Calculated properties

Compound & Symmetry & Case & Functional & Remark & Result \\
\hline
indium aluminum nitride (InAl7N8) & Cm & Ga_{In} center, atomically ordered alloy & DD-RSH-CAM & - & nearest-neighbor Ga-N distance (charge state 0) 1.93 Å; Ga displacement from the ideal lattice site, charge state 0 0.01 Å \\
dissociative electron attachment to gas-phase W(O)H2 yielding H⁻ and W(O)H & - & - & ωB97M-V//ωB97X-D3(BJ) & not checked against measurements & 0 K thermochemical limit for the reaction 2.59 eV \\